Calculated properties

We ran GGA-PBEsol on iron at the platinum position in Pt₃Yb (Pm3̄m, cubic) (1 out of 24) (remark: doubtful: the cells may be in different spin or electronic states, so their differences needn't come from the stated change) and found that its average DOS within approximately ±0.4 eV of the Fermi level is 2.909 states/eV per atom, its DOS spin polarization near EF is -51.26 % and its net magnetic moment of the simulation cell (spin only) is 9.168 μ_B. We ran GGA-PBEsol on the neutral arsenic vacancy (next to 3 Hf and 3 Sr) in Hf₃SrAs₄ (P6₃/mmc, hexagonal) (48 atoms per supercell) and found that its average DOS within approximately ±0.4 eV of the Fermi level is 0.375 states/eV per atom. We ran r²SCAN+SOC on niobium at the titanium position in Ni₄TiZrHfAs₄ (Pm, monoclinic) (1 out of 4) and found that its average DOS within approximately ±0.4 eV of the Fermi level is 0.394 states/eV per atom. We ran r²SCAN on hafnium at the niobium position (3-fold site) in GaNb₄C₃ (P6₃/mmc, hexagonal) (dopant: Hf, 4.17%) and found that its average DOS within approximately ±0.4 eV of the Fermi level is 0.273 states/eV per atom. We ran GGA-PBEsol on In₄N₂PAs (P1, triclinic) and found that its average DOS within approximately ±0.4 eV of the Fermi level is 0.152 states/eV per atom. When cadmium at the aluminum position in Al₃Pt₂Y (P6/mmm, hexagonal) (1 out of 18) is calculated with MS-PBEl, the average DOS within approximately ±0.4 eV of the Fermi level is 0.390 states/eV per atom. When tin at the silicon position in Ni₆SiSb (P4/mmm, tetragonal) (1 out of 4) is calculated with rMS-RPBEl, the average DOS within approximately ±0.4 eV of the Fermi level is 0.661 states/eV per atom. We ran r²SCAN on W substituting for Mo in MgMoFe4 (F-43m) (1 in 4) (remark: doubtful) and found that its average DOS within approximately ±0.4 eV of the Fermi level is 0.630 states/eV per atom, its DOS spin polarization near EF is 19.98 %, its net magnetic moment of the simulation cell (spin only) is 31.4 μ_B and its largest atomic spin magnetic moment is 2.490 μ_B. We ran HISS on the neutral carbon vacancy (next to 2 Ta and 4 Ti) in Ti₃TaC₄ (Cmmm, orthorhombic) (32 atoms per supercell) and found that its average DOS within approximately ±0.4 eV of the Fermi level is 0.157 states/eV per atom. When Ga₂InPd₈ (Immm, orthorhombic) is calculated with GGA-PBEsol, the average DOS within approximately ±0.4 eV of the Fermi level is 0.437 states/eV per atom, the polycrystalline shear modulus in the Voigt-Reuss-Hill approximation is 54.01 GPa, the E_Hill is 146.4 GPa, the Poisson's ratio (Hill) is 0.355, the longitudinal wave velocity of the polycrystalline aggregate is 4.681 km/s and the polycrystalline shear wave velocity is 2.220 km/s. We ran GGA-PBEsol on NiFeHf₆ (C2/m, monoclinic) and found that its average DOS within approximately ±0.4 eV of the Fermi level is 1.032 states/eV per atom. We ran GGA-PBEsol on a neutral Ta vacancy (14-fold site) in Ta4V3 (P6/mmm) (28-atom cell) and found that its average DOS within approximately ±0.4 eV of the Fermi level is 1.099 states/eV per atom. We ran GGA-PBEsol on gallium at the tin position in Sn₃Pd₂RuMg₃ (P6̄2m, hexagonal) (1 out of 9) and found that its average DOS within approximately ±0.4 eV of the Fermi level is 0.412 states/eV per atom. We ran r²SCAN on lead at the aluminum position (site 2 of 3) in Al₃CuTi₂ (P3m1, trigonal) (dopant: Pb, 8.33%) and found that its average DOS within approximately ±0.4 eV of the Fermi level is 0.706 states/eV per atom. We ran r²SCAN on ordered Ta₂.₅Nb₁.₅Si₃ (Amm2, orthorhombic) and found that its average DOS within approximately ±0.4 eV of the Fermi level is 0.504 states/eV per atom and its E_mix (ref. Nb₄Si₃ and Ta₄Si₃, both I4/mmm) is 0.784 meV per atom. When manganese at the copper position in CuSbSe (P2₁3, cubic) (dopant: Mn, 25%) is calculated with GGA-PBEsol, the average DOS within approximately ±0.4 eV of the Fermi level is 0.470 states/eV per atom, the DOS spin polarization near EF is -23.06 %, the net magnetic moment of the simulation cell (spin only) is 2.017 μ_B and the largest atomic spin magnetic moment is 2.164 μ_B. When the neutral lanthanum vacancy (next to 3 As, 1 Se and 2 Te) in La₆As₃TeSe₂ (P1̄, triclinic) (36 atoms per supercell) is calculated with GGA-PBEsol, the average DOS within approximately ±0.4 eV of the Fermi level is 0.352 states/eV per atom. We ran HSE12 on the neutral magnesium vacancy (site 1 of 3) in AlPt₆Mg₅ (Immm, orthorhombic) (24 atoms per supercell) and found that its average DOS within approximately ±0.4 eV of the Fermi level is 0.176 states/eV per atom. We ran HSE on BiLa₆Sb₃Te₂ (P1̄, triclinic) and found that its average DOS within approximately ±0.4 eV of the Fermi level is 0.309 states/eV per atom. When the neutral scandium vacancy in Ga₃NiSc₃Si₂ (P31m, trigonal) (27 atoms per supercell) is calculated with TM, the average DOS within approximately ±0.4 eV of the Fermi level is 0.393 states/eV per atom. We ran r²SCAN on neutral interstitial arsenic in RuMgAs (Pnma, orthorhombic) (24 atoms per supercell) and found that its average DOS within approximately ±0.4 eV of the Fermi level is 0.349 states/eV per atom. We ran GGA-PBEsol on copper at the platinum position in PtBa₂LiO₆ (Fm3̄m, cubic) (1 out of 4) and found that its average DOS within approximately ±0.4 eV of the Fermi level is 0.814 states/eV per atom. When a neutral magnesium antisite on the arsenic site in Rh₇Mg₄As₆ (Im3̄m, cubic) (34 atoms per supercell) is calculated with GGA-PBEsol, the average DOS within approximately ±0.4 eV of the Fermi level is 0.308 states/eV per atom. When Mn substituting for Ti (next to 1 Rh, 1 Ta and 9 Ti) in Ti8Ta2Rh (P-1) (1 in 24) is calculated with r²SCAN, the average DOS within approximately ±0.4 eV of the Fermi level is 1.174 states/eV per atom.